DFT results

When the reaction Si-H + NH3 → Si-NH2 + H2 of one molecule with one Si-H bond in a-Si:H with 10 at.% H (H₁₂Si₁₀₈ model) (at one 1.5 Å bond picked for a low transition state, with the attacked Si bonded to H at 1.50, Si at 2.32, Si at 2.36 and Si at 2.37 Å, and the leaving H to 1 Si, in the product) is calculated with r²SCAN+rVV10 (remark: a learned potential made the glass), the d(Si–N) between the attacked atom and the N from the molecule is 1.74 Å.